(-111) face of monoclinic-phase HfO2 hydroxylated to 2.3 terminal and 2.3 bridging OH nm⁻² with 2.3 coadsorbed H2O nm⁻², O atom (bonded to C, and to Hf of the surface) of intact adsorbed Mo(CO)6, coverage 0.76 per nm² | HSE06 ΔSCF on r2SCAN+rVV10 geometries (remark: its lab check passed, but had no case like this) | O 1s core-level binding energy (CLBE, from the surface's pre-adsorption vacuum level, aligned to one measured peak): 539.29 eV | ΔEB(O 1s) relative to the substrate line: 4.57 eV
bare InAs(110), O atom (in CH3O; bonded to C, and to In of the surface) of the adsorbed product of the step MeOH → OMe* + H* (MeOH dissociates at a bond to H), coverage 0.64 per nm² | r2SCAN ΔSCF on r2SCAN+rVV10 geometries (remark: its lab check passed, but had no case like this; the product may have lower forms) | O 1s core-level binding energy (CLBE, from the surface's pre-adsorption vacuum level, aligned to one measured peak): 534.44 eV
clean wurtzite ZnO(10-10), surface O atom (bonded to 3 Zn, and to C of the adsorbate; 0.3 Å below the adsorbate-free surface's top heavy atom) beside intact adsorbed HCOOH, coverage 0.75 per nm² | PBEsol ΔSCF on r2SCAN+rVV10 geometries (remark: at best metastable, as a reacted form is lower) | O 1s core-level binding energy (CLBE, from the surface's pre-adsorption vacuum level, aligned to one measured peak): 536.84 eV | ΔEB(O 1s) relative to the substrate line: 1.22 eV
bare W(110), O atom (in CO; bonded to C, and to W of the surface; one of 2 alike) of the adsorbed product of the step Co(C5H5)(CO)* → Co(C5H5)* + CO* (earlier: CoCp(CO)2 dissociates at its bond to CO), coverage 0.88 per nm² | RPBE ΔSCF on r2SCAN+rVV10 geometries (remark: its lab check passed, but had no case like this; the product may have lower forms) | O 1s BE (vs. EF, one-point calibration to experiment): 531.04 eV
pristine AlN(10-10), O atom (bonded to C, and to Al of the surface; O-C 1.33 Å, O-surface Al 1.77 Å; one of 2 alike) of intact adsorbed W(CO)6, coverage 1.08 per nm² | PBEsol ΔSCF on r2SCAN+rVV10 geometries (remark: its lab check passed, but had no case like this; at best metastable, as a reacted form is lower; a bond of the surface opens) | O 1s core-level binding energy (CLBE, from the surface's pre-adsorption vacuum level, aligned to one measured peak): 536.11 eV
hydroxylated rutile SnO2(110), with 4.7 terminal OH and 4.7 bridging OH per nm², surface O atom (bonded to 2 Sn; accepting an H bond from N, accepting an H bond from O; 0.7 Å below the adsorbate-free surface's top heavy atom) beside the adsorbed product of the step (O)2Sn(NMe2)2* + H2O → (O)2Sn(NMe2)(OH)* + HNMe2 (earlier: Sn(NMe2)4 binds at O-H and loses NMe2 as HNMe2, then the grafted group loses NMe2 as HNMe2 to another O-H), coverage 0.78 per nm² | HSE06 ΔSCF on r2SCAN+rVV10 geometries (remark: its lab check passed, but had no case like this; one NMe2 had taken a further hydrogen beforehand, which the equation doesn't show; the product may have lower forms) | O 1s core-level binding energy (CLBE, from the surface's pre-adsorption vacuum level, aligned to one measured peak): 535.49 eV | ΔEB(O 1s) relative to the substrate line: -0.55 eV
hydroxylated bixbyite In2O3(111), with 3.4 bridging OH per nm², surface O atom (bonded to 3 In, and to In of the adsorbate; 0.4 Å below the adsorbate-free surface's top heavy atom) beside the adsorbed product of the step O-H* + InMe3 → O-InMe2* + CH4, coverage 0.56 per nm² | r2SCAN ΔSCF on r2SCAN+rVV10 geometries (remark: its lab check passed, but had no case like this; the product may have lower forms) | O 1s core-level binding energy (CLBE, from the surface's pre-adsorption vacuum level, aligned to one measured peak): 534.00 eV | ΔEB(O 1s) relative to the substrate line: 0.13 eV | initial-state term of ΔEB(O 1s) relative to the substrate line: 0.07 eV | O 1s XPS shift due to final-state effects, measured from the substrate's own peak: 0.06 eV
a-SiO2 (4.1 Si-CH3/nm²), surface O atom (bonded to Si, and to N of the adsorbate; 1.6 Å below the adsorbate-free surface's top heavy atom) beside adsorbed atomic N, coverage 0.69 per nm² | PBEsol ΔSCF on r2SCAN+rVV10 geometries (remark: its lab check passed, but had no case like this; one small patch, and a learned potential made the glass; at best metastable, as a reacted form is lower; a bond of the surface opens) | O 1s core-level binding energy (CLBE, from the surface's pre-adsorption vacuum level, aligned to one measured peak): 537.99 eV | ΔEB(O 1s) relative to the substrate line: 0.68 eV
Ti3AlC(001)/a-HfO2/Ti3AlC(001) stack, added O atom (bonded to 1 Al at 1.85 Å, 1 Hf at 2.02 Å and 2 Ti at 2.22 to 2.36 Å; 1.2 Å outside the electrode's outer plane) at interstitial O (1.2 Å outside the electrode's outer plane) in a stack | PBEsol ΔSCF on r2SCAN geometries (remark: atoms' shifts narrowly missed their lab check; one small model of the interface; includes a wider rearrangement of the stack; the stack's own moments are left out; the oxide's binding energies are probably too high) | Fermi-level-referenced O 1s binding energy (calibrated with one measured line): 531.10 eV
bixbyite Y2O3(111) fluorinated to 3.1 bridge-bonded F atoms nm⁻², O atom (in ClMoO2; bonded to Mo) of reacted MoO2Cl2 (split into ClMoO2 (on O and Y) and Cl (on Y)), coverage 0.52 per nm² | PBEsol ΔSCF on r2SCAN+rVV10 geometries (remark: its lab check passed, but had no case like this; other products may be lower; less sure, as electrons probably drifted into a level that the hole pulls down) | O 1s core-level binding energy (CLBE, from the surface's pre-adsorption vacuum level, aligned to one measured peak): 536.33 eV | ΔEB(O 1s) relative to the substrate line: 2.11 eV
hydroxyl-covered anatase TiO2(001) with a terminal OH density of 4.7 × 10¹⁴ cm⁻², O atom (in C4H9O; bonded to C, and to Ti of the surface; accepting an H bond from O) of the adsorbed product of the step OH* + tBuOH → OtBu* + H2O, coverage 0.78 per nm² | HSE06 ΔSCF on r2SCAN+rVV10 geometries (remark: the real surface's full reconstruction is left out; the product may have lower forms) | O 1s core-level binding energy (CLBE, from the surface's pre-adsorption vacuum level, aligned to one measured peak): 536.56 eV | ΔEB(O 1s) relative to the substrate line: 0.81 eV
amorphous InGaZnO4 with 6.9 OH per nm², surface O atom (bonded to Ga, Zn and In, and to In of the adsorbate; 2.0 Å below the adsorbate-free surface's top heavy atom) beside the adsorbed product of the step O-In(acac)2* + H2O → O-In(OH)(acac)* + Hacac (earlier: In(acac)3 binds at O-H and loses acac as Hacac), coverage 0.86 per nm² | r2SCAN ΔSCF on r2SCAN+rVV10 geometries (remark: its lab check passed, but had no case like this; one small patch, and a learned potential made the glass; the surface is metastable, as it has a lower form; the product may have lower forms) | O 1s core-level binding energy (CLBE, from the surface's pre-adsorption vacuum level, aligned to one measured peak): 535.01 eV | ΔEB(O 1s) relative to the substrate line: 0.46 eV | initial-state term of ΔEB(O 1s) relative to the substrate line: 0.28 eV | O 1s XPS shift due to final-state effects, measured from the substrate's own peak: 0.18 eV
bare 4H-SiC(11-20), O atom (bonded to C, and to Si of the surface) of intact adsorbed acetic acid, coverage 0.93 per nm² | HSE06 ΔSCF on r2SCAN+rVV10 geometries (remark: at best metastable, as a reacted form is lower) | O 1s core-level binding energy (CLBE, from the surface's pre-adsorption vacuum level, aligned to one measured peak): 536.74 eV
hydroxylated (-111) face of monoclinic-phase ZrO2 bearing 4.5 bridging OH groups per square nanometer, O atom (bonded to C, and to Zr of the surface) of intact adsorbed MeCHO, coverage 0.75 per nm² | r2SCAN ΔSCF on r2SCAN+rVV10 geometries (remark: its lab check passed, but had no case like this; a bond of the surface opens) | O 1s core-level binding energy (CLBE, from the surface's pre-adsorption vacuum level, aligned to one measured peak): 535.46 eV | ΔEB(O 1s) relative to the substrate line: 0.80 eV | initial-state term of ΔEB(O 1s) relative to the substrate line: -0.09 eV | O 1s XPS shift due to final-state effects, measured from the substrate's own peak: 0.89 eV
bare zinc-blende ZnS(110), O atom (bonded to S and Zn of the surface; O-surface S 1.51 Å, O-surface Zn 1.96 Å; one of 2 alike) of reacted O3 (split into 3 × O (on S and Zn)), coverage 0.82 per nm² | HSE06 ΔSCF on r2SCAN+rVV10 geometries (remark: its lab check passed, but had no case like this; other products may be lower) | O 1s core-level binding energy (CLBE, from the surface's pre-adsorption vacuum level, aligned to one measured peak): 536.51 eV
hydroxylated α-Al2O3(0001), with 15.3 bridging OH per nm², O atom (in a molecule with no bond to the surface; bonded to C; one of 2 alike) of intact adsorbed CoCp(CO)2, coverage 0.73 per nm² | PBEsol ΔSCF on r2SCAN+rVV10 geometries (remark: its lab check passed, but had no case like this) | O 1s core-level binding energy (CLBE, from the surface's pre-adsorption vacuum level, aligned to one measured peak): 538.34 eV | ΔEB(O 1s) relative to the substrate line: 4.00 eV